Simulation summary

At the r2SCAN+D3(BJ) level, a sheet of Hf2SSe3 (P21/m) (2 layers) shows a hole mass (harmonic mean over directions) of 0.209 m_e.
At the r2SCAN level, the (100) surface of SrPdAuSi2 (I-4m2) (4.3 Å film) (remark: doubtful) shows a density of states within about 0.2 eV of the Fermi level of 0.481 states/eV per atom.
According to r2SCAN, LaYSbO4I (I4/mmm) has an electron effective mass of 0.43 m_e.
According to PBEsol, Se on the S site (next to 3 Co and 1 S) in Co3CuS8 (R-3) (1 in 16) has a density of states within about 0.4 eV of the Fermi level of 0.551 states/eV per atom.
According to PBEsol, the (11-20) surface of GaAl3AsSb3 (P3m1) (10.7 Å film) has an electron affinity of 4.01 eV.
According to LDA, Cd on the Al site in D03 AlCu3 (1 in 8) has a density of states within about 0.4 eV of the Fermi level of 0.261 states/eV per atom.
At the PBEsol level, the (11-20) surface of YZrP2 (R-3m) (13.3 Å film) shows a density of states within about 0.2 eV of the Fermi level of 0.447 states/eV per atom.
At the MGGAC level, the (110) surface of Pd2B (Pnnm) (13.8 Å film) shows a density of states within about 0.2 eV of the Fermi level of 0.281 states/eV per atom.
At the LDA level, PdPt3S8 (R-3m) shows an electron effective mass of 0.35 m_e.
According to HSE06, a neutral Sn-on-Ga antisite in Ga2La5Sn (I4/mcm) (32-atom cell, from the pure elements) (remark: doubtful: it includes the strain energy of another functional's geometry) has a formation energy of -0.64 eV.
At the HSE06 level, a (100)-oriented surface of CoNi4Pd3 (I4/mmm) (5.5 Å film) (remark: doubtful: it includes the strain energy of another functional's geometry) shows a surface energy of 1.33 J/m2.
At the r2SCAN level, a (110)-oriented surface of Rh5Ru4 (I4/mmm) (11.3 Å film) shows a mean distance to the nearest neighbour of 2.582 Å, a distance between the film's outermost nuclei of 9.457 Å and a shortest distance between two atoms of 2.553 Å.
At the r2SCAN+SOC level, In on the Al site (site 1 of 3) in Al3As7Ga5Sb (Pm) (1 in 6) (remark: doubtful: it includes the strain energy of another functional's geometry) shows a substitution energy of 0.58 eV.
According to PBEsol, AlGa3Mg2S4Se4 (P1) has a volume of 23.4 Å³/atom.
At the r2SCAN level, Zn substituting for Cu in CuAl2O4 (I41/amd) (1 in 4) shows a density of states within about 0.4 eV of the Fermi level of 0.308 states/eV per atom, a spin polarisation near the Fermi level of -95.55 %, a net spin moment of the cell of 3 μB and a largest spin moment on one atom of 0.691 μB.
According to PET-OMat-S (machine-learned potential), AuCuV (Ama2) has a volume of 14.5 Å³/atom.
According to PET-OMat-S (machine-learned potential), AuHf2Pt3Zr2 (I4mm) has a bulk modulus of 121 GPa.
At the HSE06 level, the (11-20) surface of CsRbLa2O4 (P-6m2) (5.6 Å film) shows a calculated smallest direct gap of 2.242 eV.
According to r2SCAN, LiNaSSe3V2 (C2/m) has a volume of 17.3 Å³/atom.
At the MACE-MPA-0 (machine-learned potential) level, Mg4O12TiZr3 (P-1) shows an elastic Debye temperature of 634.5 K.
According to optB88-vdW, F on the N site (site 2 of 2) in orthorhombic magnesium silicon nitride (1 in 16) (remark: doubtful: it includes the strain energy of another functional's geometry) has a substitution energy of 0.89 eV.
At the PBEsol level, a neutral B interstitial in Ta2NbMoCo8 (P3m1) (36-atom cell) (remark: doubtful: two programs disagree under PBEsol) shows a net spin moment of the cell of 0.000 μB.
At the r2SCAN level, Zr substituting for Sc in Rb2YScSe4 (P2/m) (1 in 4) shows a net spin moment of the cell of 1 μB and a largest spin moment on one atom of 0.519 μB.
At the MVS level, Mg5Pt6Ni (Immm) shows a density of states within about 0.4 eV of the Fermi level of 0.469 states/eV per atom.
According to r2SCAN, a (11-20)-oriented surface of CaCu2MgP2 (P-3m1) (5.9 Å film) has a surface energy of 1.16 J/m2.
According to LDA, a (100)-oriented surface of BaBiY (I4/mmm) (7.3 Å film) has a density of states within about 0.2 eV of the Fermi level of 1.042 states/eV per atom.
According to PBEsol, the neutral Au vacancy (site 2 of 3) in Au3Y4Zn (Pmm2) (32-atom cell, from the pure elements) has a formation energy of 2.25 eV.
At the r2SCAN level, Cd on the Al site in Al2Ga2Sr3 (C2/m) (1 in 8) shows a density of states within about 0.4 eV of the Fermi level of 0.609 states/eV per atom.
At the SOGGA11 level, Al on the Si site (next to 1 Ge, 4 Si and 5 W) in GeSiW (P4mm) (1 in 16) shows a density of states within about 0.4 eV of the Fermi level of 0.201 states/eV per atom.
According to r2SCAN+rVV10, a neutral Ni-on-Ir antisite in IrMgNi2O6 (R3) (40-atom cell) (remark: doubtful) has a net spin moment of the cell of 5 μB and a largest spin moment on one atom of 1.357 μB.
At the PBEsol level, Ge3Hf8Ni (P422) shows a volume of 18.4 Å³/atom.
At the HSE06 level, a (010)-oriented surface of Au3Sb2 (Ibam) (22.7 Å film) shows a density of states within about 0.2 eV of the Fermi level of 0.360 states/eV per atom.